compound	case	method	remark	result
bulk solid Mo(C6H6)2	molecular crystal, space group Pa-3, 4 formula units per primitive cell, hypothetical packing copied from the Cr analogue	rev-vdW-DF2	the crystal wasn't fully relaxed	density 1.881 g/cm³; lattice constant 9.62 Å; lowest optical phonon wavenumber at Γ 41 cm-1
amorphous Ti37Al27C36	-	DFT-r2SCAN	not checked against measurements; a learned potential made the glass	density 3.90 g/cm³; rough bulk modulus 140 GPa